Simulation summary

When an In atom (neighbours O at 2.01, 2.02, 2.11, 2.12 and 2.45 Å; nearest metal Ga at 3.04 Å) in amorphous In-Ga oxide (In:Ga = 1:1) (defect-free, quenched sample 7) is calculated with r2SCAN ΔSCF (remark: not checked against measurements; a learned potential made the glass), the core-electron binding energy shift ΔCEBE of In 3d from the In mean in the defect-free film is 0.06 eV.